Computed values

nitrogen at the coincidence-lattice interface between the (111) face of Cu and the (0001) face of Ru, one solute atom per 0.72 nm², matched at 13:12 surface cells, rotated by 16.1°, Ru strained by -2.7% and -2.7%
functional: DFT (r2SCAN)
remark: not checked against measurements; an idealized interface, with no sites tried inside the Ru; the conductor would break within itself first
free-surface segregation energy from an interstitial site in bulk Cu (negative if bound) (solute on the Ru fracture surface): -2.95 eV

O impurity in the Σ17 (410)/[001] symmetrical tilt grain boundary of fcc Cu, one solute atom per 0.79 nm²
functional: DFT (r2SCAN)
remark: not checked against measurements
free-surface segregation energy from an interstitial site in bulk Cu (negative if bound), solute left where the cleavage finds it: -2.22 eV

H at the coincidence interface of Cu(111) with bcc Ta(110), one solute atom per 0.78 nm², matched at 14:10 surface cells, rotated by 10.2°, Ta strained by 3.1% and -2.7%
functional: DFT (r2SCAN)
remark: not checked against measurements; an idealized interface, with no sites tried inside the Ta; the conductor would break within itself first
surface segregation energy of an interstitial solute from bulk Cu onto the Cu fracture surface (< 0 when bound): -0.75 eV

N at the Cu(111)/TaN(0001) coincidence interface with Ta-terminated WC-type TaN, one solute atom per 0.66 nm², matched at 4:3 surface cells, rotated by 30°, TaN strained by -0.6% and -0.6%
functional: DFT (r2SCAN)
remark: not checked against measurements; an idealized interface, with no sites tried inside the TaN; the host has moments that may be an artifact; the conductor would break within itself first
surface segregation energy of an interstitial solute from bulk Cu onto the Cu fracture surface (< 0 when bound): -0.67 eV

interfacial C in the Cu(111)/Ti-TiN(111) coincidence interface (Ti-terminated TiN), one solute atom per 0.66 nm², matched at 4:3 surface cells, rotated by 30°, TiN strained by -2.4% and -2.4%
functional: DFT (r2SCAN)
remark: not checked against measurements; an idealized interface, with no sites tried inside the TiN; the conductor would break within itself first
E_seg^FS, interstitial solute from bulk Cu to the TiN fracture surface (negative = bound): -2.51 eV

hydrogen at the coincidence-lattice interface between the (111) face of Cu and the (0001) face of Ti, one solute atom per 0.66 nm², matched at 4:3 surface cells, rotated by 30°, Ti strained by -0.6% and -0.6%
functional: DFT (r2SCAN)
remark: not checked against measurements; an idealized interface, with no sites tried inside the Ti; the conductor would break within itself first
free-surface segregation energy from an interstitial site in bulk Cu (negative if bound) (solute on the Ti fracture surface): -1.61 eV

H at the coincidence interface of Cu(111) with Ta-terminated trigonal Ta2N(0001), one solute atom per 0.72 nm², matched at 13:9 surface cells, rotated by 13.9°, Ta2N strained by -1.2% and -1.2%
functional: DFT (r2SCAN)
remark: not checked against measurements; an idealized interface, with no sites tried inside the Ta2N; the conductor would break within itself first
surface segregation energy of an interstitial solute from bulk Cu onto the Cu fracture surface (< 0 when bound): -0.75 eV

O at the coincidence-site interface formed by Cu(111) and 3C-SiC(-1-1-1) with C termination, one solute atom per 0.72 nm², matched at 13:9 surface cells, rotated by 13.9°, SiC strained by -1.4% and -1.4%
functional: DFT (r2SCAN)
remark: not checked against measurements; an idealized interface, with no sites tried inside the SiC
surface segregation energy of an interstitial solute from bulk Cu onto the Cu fracture surface (< 0 when bound): -1.87 eV